First-principles data

With DFT-HSE06, we obtain for a neutral vanadium vacancy (site 5 of 9) in V9S8 (P1, #1) (34-atom simulation cell, V-rich chemical potentials) (remark: doubtful: it includes the strain energy of another functional's geometry) a formation energy E_f of 2.33 eV.
With r²SCAN+SOC, we obtain for Ca5LaN4 (C2/m, #12) a formation enthalpy of -0.98 eV/atom.
With AM05, we obtain for a neutral In vacancy in In2GaAl3Sb6 (P-4m2, #115) (24-atom simulation cell, with respect to the elemental phases) (remark: doubtful: it includes the strain energy of another functional's geometry) a formation energy E_f of 2.54 eV.
With DFT-r2SCAN, we obtain for P substituting for S in Mg4STe3 (Pmm2) (1 in 4) a ΔE_sub of 3.10 eV.
Calculations on I incorporated on the Se sublattice (site 2 of 3) in Cd2Zn4S3Se3 (Pm, #6) (1 out of 6) with r²SCAN+D3(BJ) yield a ΔE_sub of 1.85 eV.
Calculations on TiCu9In2 (R-3m, #166) with DFT-r2SCAN yield a lattice constant a of 4.864 Å and a lattice parameter c of 24.17 Å.
With optB86b-vdW, we obtain for Bi substituting for Sb (site 2 of 4) in Al8As3Sb5 (Pm) (1 in 20) (remark: doubtful: it includes the strain energy of another functional's geometry) a ΔE_sub of 0.50 eV.
Calculations on Bi substituting for Hf in HfPt2S6 (R-3) (1 in 4) with revPBE0 yield a maximum local spin moment of 0.088 Bohr magnetons.
With SCAN+rVV10, we obtain for Mg incorporated on the Al sublattice (next to 4 As) in In3Al2As4Sb (C2, #5) (1 out of 6) (remark: doubtful: it includes the strain energy of another functional's geometry) a ΔE_sub of 0.29 eV.
Calculations on a (100)-oriented CdTe surface (Pbca, #61) (7.8 Å thick) with DFT-r2SCAN yield an E_vac − E_CBM of 4.33 eV. In the lab, CdTe (cubic, F-43m) shows an electron affinity of 4.28 eV.
Calculations on Rb2CdPb (Cmcm, #63) with DFT-HSE06 yield a formation enthalpy of -0.19 eV/atom.
Calculations on a (010)-oriented Th2Al2C3 surface (Pnnm, #58) (11.5 Å thick) with DFT-HSE06 yield an electronic DOS in a window of about ±0.2 eV centered on the Fermi energy of 0.119 states/eV per atom.
Calculations on the (110) surface of TiV4Pt5 (P4/mmm) (5.7 Å film) with r²SCAN+D3(BJ) yield a vacuum work function of 4.58 eV.
With DFT-r2SCAN, we obtain for Ti6Ga2P (P-62m) an electronic DOS in a window of about ±0.4 eV centered on the Fermi energy of 0.859 states/eV per atom.
Calculations on a neutral Zr-on-Ni antisite in ZrNiGe2 (P4/nmm, #129) (periodic cell with 32 atoms) with DFT (LDA) yield an electronic DOS in a window of about ±0.4 eV centered on the Fermi energy of 0.541 states/eV per atom.
Calculations on neutral interstitial Zr in Zr2Zn3 (P4/mbm, #127) (periodic cell with 30 atoms) with v2-sregTM yield an electronic DOS in a window of about ±0.4 eV centered on the Fermi energy of 0.659 states/eV per atom.
Calculations on a neutral Ca-on-Pd antisite (site 2 of 3) in Ca2Pd4InSb3 (P-4m2, #115) (30-atom simulation cell, with respect to the elemental phases) with MACE-MPA-0 (machine-learned potential) yield a formation energy E_f of 0.57 eV.
Calculations on a (100) slab of NbPd (thickness ≈ 9 Å, indices referred to the ordered cell) with optB88-vdW yield an electronic DOS in a window of about ±0.2 eV centered on the Fermi energy of 1.044 states/eV per atom.
With PBEsol+DMFT, we obtain for eta-Mn3N2 (remark: not the ground state) a largest lasting magnetic moment of any d shell in the paramagnetic regime of 4.091 Bohr magnetons and an instantaneous d-shell moment (maximum over sites) of 4.212 Bohr magnetons.
With DFT-r2SCAN, we obtain for the (10-10) surface of Ca3Pd2Ga3Ge (P-62m) (18.8 Å film) a vacuum work function of 2.81 eV.
Calculations on TaNb2CrN2 (P4/nmm) with MACE-MPA-0 (machine-learned potential) yield an atomic volume of 12.3 A^3/atom.
Calculations on CrIr3Ru2 (Amm2, #38) with DFT (LDA) yield an electronic DOS in a window of about ±0.4 eV centered on the Fermi energy of 0.802 states/eV per atom.
With DFT-PBEsol, we obtain for a neutral Pt vacancy (next to 1 Mn and 11 Pt) in MnPt8 (I4/mmm, #139) (periodic cell with 27 atoms) an electronic DOS in a window of about ±0.4 eV centered on the Fermi energy of 1.169 states/eV per atom, a DOS spin polarization near EF of 23.20 % and a maximum local spin moment of 3.635 Bohr magnetons.
Calculations on Co2Al5 (P63/mmc, #194) with DFT-PBEsol yield a formation enthalpy of -0.47 eV/atom. As measured, Co2Al5 (P63/mmc) has a formation enthalpy of -70 kcal/mol (hexagonal).
Calculations on Zr2Pt2TeS2Se5 (Pm, #6) with rev-vdW-DF2 yield a formation enthalpy of -0.82 eV/atom.
With r²SCAN+D3(BJ), we obtain for a two-dimensional structure of ZrSe3 (P21/m, #11) (2L) a computed E_gap of 0.68 eV. In experiments on bulk ZrSe3 (ZrSe3 type, P21/m), the optical gap is 1.25 eV.
Calculations on the (110) surface of Mg2Sc3Cu (P4/mmm) (9.2 Å film) with DFT-PBEsol yield a vacuum work function of 3.51 eV.
Calculations on the (110) surface of KAgC2 (P4/mmm) (12.0 Å film) with DFT-r2SCAN yield an E_vac − E_CBM of 2.63 eV.
Calculations on Ti3CuAl2 (P2/m, #10) with MACE-MPA-0 (machine-learned potential) yield a Hill-averaged shear modulus GH of 55.91 GPa, an E_VRH of 144.7 GPa, a VRH Poisson's ratio of 0.294, a longitudinal wave velocity of the polycrystalline aggregate of 6.424 km/s, a vt (polycrystal) of 3.470 km/s and an elastic Debye temperature θD of 461.9 K.
With DFT-PBEsol, we obtain for Ti incorporated on the Nb sublattice in Nb2C (P-3m1, #164) (1 out of 18) an electronic DOS in a window of about ±0.4 eV centered on the Fermi energy of 0.539 states/eV per atom.
With DFT-HSE06, we obtain for a (11-20)-oriented BeZn3S2Se2 surface (R3m, #160) (5.7 Å thick) a computed min. direct gap of 3.342 eV.
Calculations on ZrCd (P4/nmm, #129) with r²SCAN+rVV10 yield a formation enthalpy of -0.15 eV/atom.